According to r2SCAN+rVV10, non-crystalline Si11Se89 (remark: a learned potential made the glass; this method failed its lab check; its conductivities tend to be low) has an Allen-Feldman thermal conductivity at 600 K of 0.129 W m⁻¹ K⁻¹.

According to r2SCAN, a-W50Ta15Si8B27 (remark: a learned potential made the glass) has a harmonic lattice specific heat C_V at 500 K of 0.187 J/g·K and a harmonic lattice specific heat C_V at 600 K of 0.191 J/g·K.